Simulation summary

MgGeF4 in P1, freestanding sheet, 2 monolayers by rVV10 => hole effective mass mh* harmonically averaged over directions 2.467 m0
CsHg2InSe4 in I222 by r²SCAN (remark: doubtful) => hole effective mass mh* harmonically averaged over directions 1.436 m0
ordered Ba0.75Sr0.25O in Cmmm by r²SCAN => hole effective mass mh* harmonically averaged over directions 0.978 m0, GH 41.05 GPa, VRH Young's modulus 105.0 GPa, VRH Poisson's ratio 0.279, longitudinal acoustic velocity (polycrystalline average) 4.815 km/s, S-wave velocity of the polycrystalline material 2.667 km/s
AlGaSiO5 in Cmc21 by HSE06 => hole effective mass mh* harmonically averaged over directions 1.776 m0
Y3CuO6 in P-1 by PBEsol (remark: doubtful) => hole effective mass mh* harmonically averaged over directions 1.365 m0
MgTeMoO6 in P21212, freestanding sheet, 2 monolayers by r²SCAN => hole effective mass mh* harmonically averaged over directions 3.048 m0
Cs4ZnAs2 in R-3m by r²SCAN => hole effective mass mh* harmonically averaged over directions 1.278 m0
Rb2CaSn2Se4 in C2/m by PBEsol (remark: doubtful) => hole effective mass mh* harmonically averaged over directions 0.515 m0